{"compound": "Ga₃As₂Sb", "space_group": "Cm, #8", "system": "uniaxial [001] strain of -1.6%", "method": "PBE", "unit-cell edge length a [Å]": 21.70, "length of lattice vector b [Å]": 4.214, "lattice parameter c [Å]": 7.135, "D_calc [g/cc]": 5.170, "avg. NN distance rNN [Å]": 2.518, "shortest bond length from Ga to its first coordination sphere [Å]": 2.464}